compound & space group & theory & result \\
\hline
osmium aluminum germanide (Os₃Al₃Ge₂) & #123 & r2SCAN meta-GGA & density 11.83 g/cc; cohesive energy of the solid 5.65 eV atom⁻¹; Fermi-level density of states 0.135 per eV per atom \\
Y-Au-Cd compound Y₂Au₆Cd & #71 & r2SCAN meta-GGA & density 13.41 g/cc; formation energy ΔE_cp relative to the most competing phases 41 meV atom⁻¹; cohesive energy of the solid 3.95 eV atom⁻¹; Fermi-level density of states 0.35 per eV per atom \\